formula & symmetry & theory & average electron effective mass [m₀] \\
\hline
Cs2Pd2PtSe4 & Fmmm, No. 69 & DFT (LDA) & 1.05 \\
YLuTa2O8 & P2 & DFT (PBE) & 2.17 \\